Q: What does r2SCAN+rVV10 give for a free-standing (001) film of 6 cation layers cut from polar orthorhombic (Pca21) HfO2 (polar axis c, 1×2 cell, with 2 × (OH⁻ added on the positive face and H⁺ added on the negative face) per 52 Å² cell) (remark: not checked against measurements)?
A: The mean distance from OH to its 2 neighboring cations at the surface with negative polarization charge is 2.24 Å and the mean Bader charge on OH bonded to 2 cations at the negative polar face is -0.71 e.